According to DFT (r2SCAN), neutral Cu at an interstitial site in orthorhombic PdSe2 (24-atom host supercell, Se-rich regime) (remark: doubtful: it includes the strain energy of another functional's geometry) has a formation energy of 0.84 eV.
At the DFT-PBE level, a neutral Ga vacancy in a sheet of GaS (36-atom cell, Ga-rich) shows a formation energy of 3.48 eV.
According to DFT-PBE, a neutral vacant Ga site in trigonal GaAl5As6 [No. 156] (relative to the pure elements, supercell of 48 atoms) (remark: doubtful) has a formation energy of 3.35 eV.
According to DFT (r2SCAN), a neutral vacant Co site (site 2 of 2) in hexagonal TaMoCo6 [No. 187] (relative to the pure elements, supercell of 24 atoms) has a formation energy of 1.88 eV.